First-principles data

TaSTe [P6̄m2] | rev-vdW-DF2 | mass per unit volume: 8.394 g cm⁻³ | ⟨dNN⟩: 2.650 Å | lattice parameter a: 3.418 Å | unit-cell edge length c: 13.32 Å | Ta-site bond length averaged over the 6 nearest neighbours: 2.650 Å